| Formula | Space group | System | Functional | Result |
|---|---|---|---|---|
| Co₁₉PdB₈P₄ | C2/m, no. 12 | - | PBEsol+DMFT | maximum dynamically screened moment of a d shell in the paramagnetic state 0.386 μB; largest equal-time local magnetic moment of any d shell 1.472 μB |
| RuFeIrSi | F-43m | (110) surface, 4.2 Å film | PBEsol+DMFT | maximum dynamically screened moment of a d shell in the paramagnetic state 2.817 μB; largest equal-time local magnetic moment of any d shell 2.978 μB |
| intermetallic La₂Ni₂Ga(100) surface | P4/mbm, no. 127 | 3.6 Å thick layer | PBEsol+DMFT | maximum dynamically screened moment of a d shell in the paramagnetic state 0.029 μB; largest equal-time local magnetic moment of any d shell 1.018 μB; mass enhancement factor 1.069 |
| GdCo4B | P6/mmm | - | PBEsol+DMFT | maximum dynamically screened moment of a d shell in the paramagnetic state 0.975 μB; largest equal-time local magnetic moment of any d shell 1.641 μB |
| iron boride (Fe₃B₄) | Immm, no. 71 | (010) slab, 5.9 Å thick layer | PBEsol+DMFT | maximum dynamically screened moment of a d shell in the paramagnetic state 1.295 μB; largest equal-time local magnetic moment of any d shell 2.008 μB |
| tantalum nickel germanide (TaNi₂Ge₃) | P4/mmm, no. 123 | - | PBEsol+DMFT | maximum dynamically screened moment of a d shell in the paramagnetic state 0.036 μB; largest equal-time local magnetic moment of any d shell 0.962 μB; mass enhancement factor 1.089 |
| ZrTiGe | I4/mmm | - | PBEsol+DMFT | maximum dynamically screened moment of a d shell in the paramagnetic state 0.333 μB; largest equal-time local magnetic moment of any d shell 1.666 μB; mass enhancement factor 1.251 |
| hafnium iron germanide (HfFeGe) | I4/mmm, no. 139 | (100) slab, 3.7 Å thick layer | PBEsol+DMFT | maximum dynamically screened moment of a d shell in the paramagnetic state 1.106 μB; largest equal-time local magnetic moment of any d shell 2.025 μB; mass enhancement factor 1.932 |